Computed values

(101) surface of α-cristobalite SiO2 with 4.9 Q³ silanols per nm², reaction O-H* + SnCl4 → O-SnCl3* + HCl (first ligand exchange), slab area 1.63 nm² per cell by RPBE//r²SCAN+rVV10 (remark: not checked against measurements) → reactant adsorption energy (negative if bound) 0.22 eV, reaction energy from separated reactants to separated products 0.68 eV, reaction energy from separated reactants to separated products at the most favorable site found 0.91 eV, reaction energy ΔEr before product desorption, referenced to the separated reactants 0.79 eV, desorption energy of the gaseous byproduct -0.11 eV